Computed values

[hybrid DFT (HSE06)] magnesium hafnium nitride MgHfN2 (I41/amd): aa component of the lattice thermal conductivity tensor at 300 K (phonon Boltzmann equation, DFT-HSE06) = 16.17 W/mK, phononic thermal conductivity κ_ph parallel to the crystallographic b axis at 300 K from the BTE at the HSE06 level = 16.17 W/mK, phonon thermal conductivity along c at 300 K from Boltzmann transport calculations with the HSE06 hybrid functional = 14.01 W/mK, phonon mean free path at 50% cumulative lattice thermal conductivity at 300 K (BTE, HSE06) = 251.0 nm, orientation-averaged phonon thermal conductivity at 300 K excluding phonon-isotope scattering (BTE with the HSE06 hybrid functional) = 15.72 W/mK, four-phonon scattering fraction for heat-carrying phonons at 300 K (BTE, HSE06) = 9.9 %
[derived from AMSET without the carriers' screening of phonons (r2SCAN's bands fitted to HSE06's, with spin-orbit coupling), and from the phonons' Boltzmann equation (r2SCAN+rVV10)] magnesium zinc selenide MgZn4Se5 (I-4), temperature: 300: n-type zT_max at 900 K with κ_lat extrapolated from 300 K = 0.108